{"formula": "Ag₂Au₃In₅Ni₂", "sg": "Imm2", "xc": "PBEsol", "density of electronic states g(E) within roughly 0.4 eV on either side of the Fermi level [states/eV per atom]": 0.391}
{"formula": "Zn₃Pt", "sg": "C2/m", "xc": "HSE06", "density of electronic states g(E) within roughly 0.4 eV on either side of the Fermi level [states/eV per atom]": 0.240}
{"formula": "Zn₃Co₂Hf₃", "sg": "P31m", "case": "neutral Nᵢ, calculated in a cell of 24 atoms", "xc": "TM", "density of electronic states g(E) within roughly 0.4 eV on either side of the Fermi level [states/eV per atom]": 0.649}
{"formula": "Ta₄BaO₆", "sg": "P4/mmm", "case": "Zr_{Ba}, 1/4 substitution", "xc": "HSE06", "remark": "doubtful: a missing or small moment may come from starting with too little spin, or none", "density of electronic states g(E) within roughly 0.4 eV on either side of the Fermi level [states/eV per atom]": 0.199}
{"formula": "Al₅PdY", "sg": "P4/mmm", "xc": "PBEsol", "density of electronic states g(E) within roughly 0.4 eV on either side of the Fermi level [states/eV per atom]": 0.315}
{"formula": "Pt₂IrZr", "sg": "P4/mmm", "case": "Hf_{Zr}, 1/8 substitution", "xc": "r2SCAN", "density of electronic states g(E) within roughly 0.4 eV on either side of the Fermi level [states/eV per atom]": 0.516}
{"formula": "CaLa3In12", "sg": "P4/mmm", "case": "neutral In-on-La antisite (site 2 of 2), 32-atom cell", "xc": "PBEsol", "density of electronic states g(E) within roughly 0.4 eV on either side of the Fermi level [states/eV per atom]": 0.498}
{"formula": "Nb₃S₄", "sg": "P6₃/m", "case": "Rh_{Nb}, 1/12 substitution", "xc": "GFN1-xTB (tight binding)", "density of electronic states g(E) within roughly 0.4 eV on either side of the Fermi level [states/eV per atom]": 0.915}
{"formula": "Ti₆ZrSb₆", "sg": "P6/mmm", "case": "Mg_{Ti}, 1/12 substitution", "xc": "HSE06", "density of electronic states g(E) within roughly 0.4 eV on either side of the Fermi level [states/eV per atom]": 0.351}
{"formula": "Ga₄Mn", "sg": "R3̄m", "case": "Al_{Ga}, 1/24 substitution", "xc": "PBEsol", "density of electronic states g(E) within roughly 0.4 eV on either side of the Fermi level [states/eV per atom]": 0.398, "net spin magnetization integrated over the cell [μ_B]": 0.000, "largest single-site spin moment (m_max) [μ_B]": 1.083}
{"formula": "IrSc₂O₆", "sg": "P4₂/mnm", "xc": "r2SCAN", "density of electronic states g(E) within roughly 0.4 eV on either side of the Fermi level [states/eV per atom]": 0.586}
{"formula": "Bi₄Au₂Rh", "sg": "C2/m", "case": "neutral Bi_{Rh}, calculated in a cell of 28 atoms", "xc": "optB88-vdW", "density of electronic states g(E) within roughly 0.4 eV on either side of the Fermi level [states/eV per atom]": 0.481}
{"formula": "Ca3Al2Si2", "sg": "C2/m", "case": "Ge substituting for Al, 1 in 10", "xc": "r2SCAN", "density of electronic states g(E) within roughly 0.4 eV on either side of the Fermi level [states/eV per atom]": 0.287}
{"formula": "Ti6Sn2O", "sg": "P-3m1", "case": "neutral O interstitial, 27-atom cell", "xc": "PBEsol", "density of electronic states g(E) within roughly 0.4 eV on either side of the Fermi level [states/eV per atom]": 0.868}
{"formula": "Ni₄TiMg₃", "sg": "P4/mmm", "case": "Ag_{Ni} (9-fold site), 1/16 substitution", "xc": "PBEsol", "density of electronic states g(E) within roughly 0.4 eV on either side of the Fermi level [states/eV per atom]": 0.631}
{"formula": "GaLa₂Sb₄", "sg": "P4̄m2", "case": "neutral Bᵢ, calculated in a cell of 28 atoms", "xc": "r2SCAN", "density of electronic states g(E) within roughly 0.4 eV on either side of the Fermi level [states/eV per atom]": 0.365}
{"formula": "AlCu₃Ti₄", "sg": "P4mm", "case": "Hf_{Ti} (site 2 of 4), 1/16 substitution", "xc": "HSE06", "density of electronic states g(E) within roughly 0.4 eV on either side of the Fermi level [states/eV per atom]": 0.345}
{"formula": "GaIn₉Mg₂", "sg": "P4/mmm", "case": "Sn_{Mg}, 1/4 substitution", "xc": "r2SCAN", "density of electronic states g(E) within roughly 0.4 eV on either side of the Fermi level [states/eV per atom]": 0.403}
{"formula": "ZrTe₂", "sg": "C2/m", "case": "Sb_{Te}, 1/24 substitution", "xc": "rVV10", "density of electronic states g(E) within roughly 0.4 eV on either side of the Fermi level [states/eV per atom]": 0.346}
{"formula": "NiRb₄O₄", "sg": "C2/m", "case": "neutral V_{Rb} (6-fold site), calculated in a cell of 36 atoms", "xc": "PBEsol", "density of electronic states g(E) within roughly 0.4 eV on either side of the Fermi level [states/eV per atom]": 0.586, "spin polarization ratio near the Fermi energy [%]": -87.80, "net spin magnetization integrated over the cell [μ_B]": 9, "largest single-site spin moment (m_max) [μ_B]": 1.022}
{"formula": "Hf4ZnGaN2", "sg": "P-6m2", "xc": "PBEsol", "density of electronic states g(E) within roughly 0.4 eV on either side of the Fermi level [states/eV per atom]": 0.317}
{"formula": "CrWB", "sg": "Pnma", "xc": "PBEsol", "density of electronic states g(E) within roughly 0.4 eV on either side of the Fermi level [states/eV per atom]": 0.673}
{"formula": "Rh₆IrSc", "sg": "Fm3̄m", "case": "Zr_{Sc}, 1/4 substitution", "xc": "BLYP", "density of electronic states g(E) within roughly 0.4 eV on either side of the Fermi level [states/eV per atom]": 0.939}
{"formula": "HfZr2Ag", "sg": "P4/mmm", "xc": "r2SCAN", "density of electronic states g(E) within roughly 0.4 eV on either side of the Fermi level [states/eV per atom]": 0.822}
{"formula": "Au₂Sr₂Sb", "sg": "Immm", "xc": "r2SCAN", "density of electronic states g(E) within roughly 0.4 eV on either side of the Fermi level [states/eV per atom]": 0.421}
{"formula": "Co₂Si", "sg": "Pnma", "xc": "LDA", "density of electronic states g(E) within roughly 0.4 eV on either side of the Fermi level [states/eV per atom]": 1.011, "spin polarization ratio near the Fermi energy [%]": -8.29, "largest single-site spin moment (m_max) [μ_B]": 0.367}
{"formula": "GaZn₂Ti₃", "sg": "C2/m", "case": "Si_{Ga}, 1/6 substitution", "xc": "PBEsol", "density of electronic states g(E) within roughly 0.4 eV on either side of the Fermi level [states/eV per atom]": 0.879}
{"formula": "PtK₄P₂", "sg": "R3̄m", "case": "neutral V_{P}, calculated in a cell of 28 atoms", "xc": "BEEF-vdW", "density of electronic states g(E) within roughly 0.4 eV on either side of the Fermi level [states/eV per atom]": 0.718}
{"formula": "Zn₂AgSc", "sg": "F4̄3m", "case": "Mg_{Ag}, 1/8 substitution", "xc": "HSEsol", "density of electronic states g(E) within roughly 0.4 eV on either side of the Fermi level [states/eV per atom]": 0.308}
{"formula": "Y2Mo2O7", "sg": "Fd-3m", "case": "Sr substituting for Y, 1 in 8", "xc": "BEEF-vdW", "density of electronic states g(E) within roughly 0.4 eV on either side of the Fermi level [states/eV per atom]": 0.293, "spin polarization ratio near the Fermi energy [%]": 96.90, "net spin magnetization integrated over the cell [μ_B]": 15, "largest single-site spin moment (m_max) [μ_B]": 1.723}
{"formula": "Ta2Mn3Ge", "sg": "P63/mmc", "xc": "HSE12s", "density of electronic states g(E) within roughly 0.4 eV on either side of the Fermi level [states/eV per atom]": 0.681, "spin polarization ratio near the Fermi energy [%]": 24.22, "largest single-site spin moment (m_max) [μ_B]": 3.837}
{"formula": "Pd7SiAl8", "sg": "Cmmm", "case": "middle pair", "xc": "PBEsol", "density of electronic states g(E) within roughly 0.4 eV on either side of the Fermi level [states/eV per atom]": 0.273}